When Co<sub>3</sub>Ga in P6<sub>3</sub>/mmc is calculated with r²SCAN, the highest magnetic moment on any atom is 1.77 μ_B, the net magnetization is 1.27 T, the magnitude of the spin polarization at the Fermi level is 73 % and the ferromagnetic stabilization energy relative to the lowest competing magnetic order is 23 meV per magnetic atom.
We ran r²SCAN on Sr<sub>4</sub>Ru<sub>2</sub>O<sub>9</sub> in P321 and found that its highest magnetic moment on any atom is 1.42 μ_B and its net magnetization is 0.00 T.